formula & symmetry & system & functional & remark & result \\
\hline
ordered Sn0.5Ge0.4Si0.1 & C2 & aluminum-for-tin substitution (Al_Sn) (site 4 of 5), 1 in 15 & BEEF-vdW & - & average DOS within approximately ±0.4 eV of the Fermi level 0.155 states/eV per atom \\
Rh4ScLa2P3 & P-4m2 & neutral lanthanum self-interstitial (La_i), 30-atom cell & r²SCAN & - & average DOS within approximately ±0.4 eV of the Fermi level 0.579 states/eV per atom \\
WGe2 & I4/mmm & - & HISS & - & average DOS within approximately ±0.4 eV of the Fermi level 0.137 states/eV per atom \\
V2WTaS8 & P-6m2 & neutral hydrogen at an interstitial site (H_i), 36-atom cell & rVV10 & - & average DOS within approximately ±0.4 eV of the Fermi level 0.410 states/eV per atom; spin polarization near the Fermi level -20.65 %; total spin moment m_s of the cell 4.17 μ_B; maximum local spin moment 0.811 μ_B \\
Sn5Ge8Si & Imm2 & In substituting for Ge (site 6 of 8), 1 in 16 & GGA-PBEsol & - & average DOS within approximately ±0.4 eV of the Fermi level 0.137 states/eV per atom \\
Hf3ZrCN3 & Pm-3m & neutral O interstitial, 32-atom cell & r²SCAN & - & average DOS within approximately ±0.4 eV of the Fermi level 0.223 states/eV per atom \\
Ru2CoNi3Al6 & P3m1 & neutral Al-on-Ru antisite (next to 8 Al, 3 Ni and 3 Ru), 48-atom cell & r²SCAN & - & average DOS within approximately ±0.4 eV of the Fermi level 0.419 states/eV per atom \\
Hf6CN & P-31c & chlorine-for-carbon substitution (Cl_C), 16.7% Cl & GGA-PBEsol & - & average DOS within approximately ±0.4 eV of the Fermi level 0.667 states/eV per atom \\
L12 Fe3Pt & Pm-3m & Sb substituting for Fe, 1 in 24 & HSE & doubtful: the cells may differ in a second way, such as a distortion that only some of them made, so their differences needn't come from the stated change & average DOS within approximately ±0.4 eV of the Fermi level 0.381 states/eV per atom; spin polarization near the Fermi level -43.12 %; total spin moment m_s of the cell 74.7 μ_B; maximum local spin moment 3.466 μ_B \\
Pd7Ir & Fm-3m & cobalt-for-iridium substitution (Co_Ir), 1 in 4 & r²SCAN & doubtful & average DOS within approximately ±0.4 eV of the Fermi level 1.317 states/eV per atom \\
W2Nb & Fd-3m & scandium-for-niobium substitution (Sc_Nb), 1 in 8 & r²SCAN & - & average DOS within approximately ±0.4 eV of the Fermi level 0.716 states/eV per atom \\
RuO2 & P42/mnm & zirconium-for-ruthenium substitution (Zr_Ru), 25% Zr & MS-B86bl & - & average DOS within approximately ±0.4 eV of the Fermi level 0.598 states/eV per atom \\
NaCoCa2N & P4/mmm & - & AM05 & - & average DOS within approximately ±0.4 eV of the Fermi level 0.532 states/eV per atom \\
CoFeTaTi & F-43m & neutral vacancy on the tantalum sublattice (V_Ta), 32-atom cell & optB88-vdW & - & average DOS within approximately ±0.4 eV of the Fermi level 0.892 states/eV per atom; spin polarization near the Fermi level 27.64 %; maximum local spin moment 1.007 μ_B \\
CuPt2Ti & P4/mmm & - & HSE & - & average DOS within approximately ±0.4 eV of the Fermi level 0.288 states/eV per atom \\
ordered WGe0.2Si1.8 & I4mm & niobium-for-tungsten substitution (Nb_W) (site 1 of 5), 10% Nb & GGA-PBEsol & - & average DOS within approximately ±0.4 eV of the Fermi level 0.185 states/eV per atom \\
NbSi4C5 & P3m1 & tantalum-for-niobium substitution (Ta_Nb), 1 in 7 & r²SCAN & - & average DOS within approximately ±0.4 eV of the Fermi level 0.212 states/eV per atom \\
Co3RuSr2Ge4 & C222 & iron-for-cobalt substitution (Fe_Co) (site 2 of 3), 1 in 9 & GGA-PBEsol & doubtful: it relaxed to a cell whose proportions differ from the given one's by over 8% & average DOS within approximately ±0.4 eV of the Fermi level 0.612 states/eV per atom \\
Ni6PtFe2 & C2/m & - & GGA-PBEsol & - & average DOS within approximately ±0.4 eV of the Fermi level 1.071 states/eV per atom; spin polarization near the Fermi level -50.06 %; maximum local spin moment 2.783 μ_B \\
GaNi2Ti & P4/mmm & neutral gallium on the nickel site (Ga_Ni), 32-atom cell & HSE12s & - & average DOS within approximately ±0.4 eV of the Fermi level 0.381 states/eV per atom \\
AlIr5Mg2B2 & P4/mbm & neutral magnesium on the iridium site (Mg_Ir) (4-fold site), 40-atom cell & GGA-PBEsol & - & average DOS within approximately ±0.4 eV of the Fermi level 0.269 states/eV per atom \\
CuGa2Te4 & I-42m & - & GGA-PBEsol & - & average DOS within approximately ±0.4 eV of the Fermi level 0.412 states/eV per atom \\
rock-salt TiN & Fm-3m & - & GGA-PBEsol & - & average DOS within approximately ±0.4 eV of the Fermi level 0.394 states/eV per atom \\
Sn2GeSi11 & P1 & - & HSE & - & average DOS within approximately ±0.4 eV of the Fermi level 0.085 states/eV per atom \\